rhombohedral Ba2BiTaO6 was studied in AM05, where its mean electronic relative permittivity equals 5.614, its long-wavelength refractive index (mean over directions) equals 2.369 and its birefringence (extraordinary less ordinary index) equals -0.022.
Zr2CO (R-3m) (at 2 gigapascals) was studied in DFT (PBEsol), where its resistivity from phonons at 300 K (in the basal plane) equals 11.49 μΩ cm, its resistivity from phonons at 300 K (along c) equals 30.47 μΩ cm, its electron-phonon coupling constant λ equals 0.451 and its electrons' mean free path at 300 K equals 8.085 nm.